Computed values

We ran r2SCAN+rVV10 on a shorted capacitor of wurtzite Al0.67Sc0.33N (0001) between Al(111) electrodes (8 cation planes thick, ordered alloy with zigzag chains of the rarer cation, fcc Al strained to fit the film, abrupt single-domain model, polarized from bottom to top, with one N vacancy in the layer of cation plane 3 from the bottom, one per 55 Å², neutral cell, planes counted from the interface that the polarization points away from) (remark: not checked against measurements; an electrode reconstructed) and found that its out-of-plane polar cation–anion displacement in cation layer 1 is 0.42 Å, its out-of-plane polar cation–anion displacement in cation layer 2 is 0.42 Å, its out-of-plane polar cation–anion displacement in cation layer 3 is 0.49 Å, its out-of-plane polar cation–anion displacement in cation layer 4 is 0.53 Å, its out-of-plane polar cation–anion displacement in cation layer 5 is 0.53 Å and its out-of-plane polar cation–anion displacement in cation layer 6 is 0.52 Å.